| Crystal | Space group | Functional | Wavelength of the dip in R(λ) [nm] | Reflectance at the dip [%] |
|---|---|---|---|---|
| YSbOSe2 | P4/nmm, no. 129 | r2SCAN+rVV10 | 510 | 37 |
| AgZn2 | C2/m | DFT (r2SCAN) | 540 | 63 |
| ScMgNi2 | Fm-3m | DFT (r2SCAN) | 530 | 37 |
| Y4PtZn | F-43m, no. 216 | DFT (r2SCAN) | 740 | 52 |
| Ta7B4C4 | Immm | DFT (r2SCAN) | 720 | 52 |
| LaScCu2Ge2 | P-3m1, no. 164 | DFT (r2SCAN) | 390 | 39 |
| Ba2AuGe3 | P-6m2 | DFT (r2SCAN) | 500 | 32 |
| Ag2BiGeTe4 | I-42m, no. 121 | r2SCAN+rVV10 | 500 | 31 |